DFT results

formula	symmetry	case	functional	remark	result
bare (0001) surface of β-Si3N4 in a reconstructed form	-	one impact of a neutral 75 eV Ar atom, θ = 0°, aim point 0.1 Å from the topmost Si, impact parameter 0.10 Å to an Si 0.6 Å below the top and 1.66 Å to an N at the top, T = 0 K, depth positive below the host's top atom, negative above	r²SCAN molecular dynamics	one trajectory, not a mean	projectile–nearest-atom separation at 34.6 fs 2.38 Å; projectile–nearest-atom separation at 61 fs 2.99 Å; projectile–nearest-atom separation at 84.7 fs 2.76 Å; projectile–nearest-atom separation at 108.2 fs 3.19 Å; projectile–nearest-atom separation at 130.5 fs 3.61 Å
HfO2	Pca21	C on O's site next to F on O's site, charge +2, spin 1/2, on the O site with 3 Hf at a mean 2.10 Å and the O site with 3 Hf at a mean 2.10 Å, about C1 symmetry, nucleus: O with 4 Hf at 2.12 to 2.23 Å, 4.61 Å from the atom with the most spin	PBEsol on HSE06 geometries	the electron may be partly the host's own	¹⁷O A_iso -7.93 MHz; anisotropic ¹⁷O hyperfine coupling constant b (A∥ = a + 2b) -1.70 MHz; ¹⁷O nuclear quadrupole coupling e²Qq/h -1.52 MHz; integrated spin magnetization in the atom's Voronoi volume 0.011 electrons
Mg-Ge co-doped wurtzite GaN with 8.33% Mg and 8.33% Ge on the cation sites	-	zero stress, single Ga40Mg4Ge4N48 SQS, lowest-energy unconstrained switching path found, 48 f.u. reversed	LDA	not checked against measurements	polarisation switching barrier 110.9 meV per formula unit
zirconium diboride	P6/mmm, hexagonal	vacancy-mediated Re diffusion, substituting for Zr, as a complex with a vacant Zr site	RPBE on r²SCAN geometries	not checked against measurements; activation energies built on it missed their lab check	migration energy in the (001) plane 5.66 eV; upper bound on the 3D migration barrier 8.02 eV; energy of the highest solute–vacancy exchange transition state above the lowest-energy solute–vacancy pair 5.66 eV
wurtzite AlN:Mg (12.5% of cation sites) with compensating N vacancies (4.17% of N sites)	-	relaxed lattice parameters and positions (zero stress), one Al42Mg6N46 SQS, no configurational averaging	HSE06 on r²SCAN+rVV10 geometries	this method missed its lab check	calculated bandgap energy (counting any defect levels) 1.85 eV
clean Si(001)-2×1, strained by +3.0% in its plane	-	neutral In atom on Si's site, 2.51 nm² cell	r²SCAN+rVV10	this method missed its lab check; a bare dimer is flat rather than buckled in some state; a structure isn't fully relaxed; includes a rearrangement of the surface; on this stretched face a flat dimer may be lower; the reference has a trapped carrier, so it depends on that one's depth	energy change on moving the atom from the ninth to the second layer -0.91 eV; E_seg, 9th → 3rd layer, under a dimer row (negative if favorable) -0.94 eV; layer-9-to-layer-4 segregation energy, beneath-dimer-row position, negative values favour segregation -1.57 eV
substitution step from [WO2(C2HO4)(C2O4)(H2O)]⁻ to [WO(C2HO4)(C2O4)2(H2O)]⁻ in water (C2H2O4 consumed, H2O released)	-	ligand, in any protonation state: oxalate	ωB97M-V/SMD//B3LYP-D4 with 12 explicit outer waters	not checked against measurements, and ωB97M-V/SMD's mean absolute error on binding constants is 2.5 log units; a species may have a lower form	logarithm of the equilibrium constant (log_10 K) at 25 °C -0.1; standard free energy of reaction (ΔG°_r, 25 °C) 0.5 kJ/mol
amorphous SiO2 with 4.1 OH per nm²	-	etch step (*O)2Si(OH)2 + HF(g) + H2O(g) → (*O)2SiF(OH) + H2O(g) + H2O(g) (HF replacing OH, with H2O as the proton's relay), at a site where one Si atom starts bonded to O at 1.60, O at 1.63, O at 1.64, O at 1.64 Å, 1.45 nm² cell	rev-vdW-DF2//r²SCAN+rVV10	r2SCAN+rVV10 missed its lab check on barriers; one patch of a glass that a learned potential made; one site of one small amorphous model; the surface is metastable, as it has a lower form	ETS − E_products(ads) 0.30 eV